monoclinic zirconium(IV) oxide, La dopant on a Zr site, charge 0, spin 1/2, about C1 symmetry, nucleus: Zr with 7 O at 2.06 to 2.26 Å, 6.83 Å from the atom with the most spin / DFT-HSE06 (remark: a lower, rearranged state exists; the isotropic part lacks core polarization) / b(⁹¹Zr) (axial hf coupling, A∥ = a + 2b) -0.30 MHz